DFT results

HSE06+SOC predicts that electrons in Ca2ZnN2 (space group I4/mmm) has a Seebeck coefficient at 600 K (doping 1e+18 per cm³) of -722 μV/K, a Seebeck coefficient at 600 K (doping 1e+19 per cm³) of -523 μV/K, a Seebeck coefficient at 600 K (doping 1e+20 per cm³) of -325 μV/K and a Seebeck coefficient at 600 K (doping 1e+21 per cm³) of -131 μV/K.

r2SCAN+SOC predicts that electron carriers in Ba5PtSe4 (space group I4/mmm, #139) has a Seebeck coefficient at 600 K (doping 1e+18 per cm³) of -530 μV/K, a Seebeck coefficient at 600 K (doping 1e+19 per cm³) of -332 μV/K and a Seebeck coefficient at 600 K (doping 1e+20 per cm³) of -137 μV/K.

HSE06+SOC predicts that electron carriers in MgGa2SiN4 (space group I-42m, #121) has a Seebeck coefficient at 600 K (doping 1e+18 per cm³) of -427 μV/K, a Seebeck coefficient at 600 K (doping 1e+19 per cm³) of -235 μV/K and a Seebeck coefficient at 600 K (doping 1e+20 per cm³) of -84 μV/K.

r2SCAN+SOC gives free holes in Al2GeO (space group I-42d, #122) (remark: The undoped crystal's own electrons and holes change the coefficient by 10 μV/K or more up to 10²⁰ per cm³ at 300 K, up to 10²¹ at 600 K and up to 10²¹ at 900 K, and the second set's often at heavier doping and lower temperature too. Those values hang on the overlap, and on giving electrons and holes the same relaxation time. r2SCAN can close a real gap. HSE06 gives these bands no gap) a Seebeck coefficient at 600 K (doping 1e+18 per cm³) of 16 μV/K, a Seebeck coefficient at 600 K (doping 1e+19 per cm³) of 16 μV/K, a Seebeck coefficient at 600 K (doping 1e+20 per cm³) of 22 μV/K and a Seebeck coefficient at 600 K (doping 1e+21 per cm³) of 40 μV/K.

HSE06+SOC predicts that holes in Ba3Al2S6 (space group C2/c) has a Seebeck coefficient at 600 K (doping 1e+18 per cm³) of 660 μV/K, a Seebeck coefficient at 600 K (doping 1e+19 per cm³) of 462 μV/K, a Seebeck coefficient at 600 K (doping 1e+20 per cm³) of 268 μV/K and a Seebeck coefficient at 600 K (doping 1e+21 per cm³) of 98 μV/K.

HSE06+SOC predicts that electron carriers in Ag2GeTeO6 (space group R3, #146) has a Seebeck coefficient at 600 K (doping 1e+18 per cm³) of -428 μV/K, a Seebeck coefficient at 600 K (doping 1e+19 per cm³) of -236 μV/K and a Seebeck coefficient at 600 K (doping 1e+20 per cm³) of -82 μV/K.

HSE06+SOC predicts that electrons in AlCl3 (space group C2/m) has a Seebeck coefficient at 600 K (doping 1e+18 per cm³) of -669 μV/K, a Seebeck coefficient at 600 K (doping 1e+19 per cm³) of -471 μV/K, a Seebeck coefficient at 600 K (doping 1e+20 per cm³) of -279 μV/K and a Seebeck coefficient at 600 K (doping 1e+21 per cm³) of -116 μV/K.

HSE06+SOC gives electrons in Cu2CdSnTe4 (space group I-42m) a Seebeck coefficient at 600 K (doping 1e+18 per cm³) of -444 μV/K, a Seebeck coefficient at 600 K (doping 1e+19 per cm³) of -270 μV/K, a Seebeck coefficient at 600 K (doping 1e+20 per cm³) of -108 μV/K and a Seebeck coefficient at 600 K (doping 1e+21 per cm³) of -40 μV/K.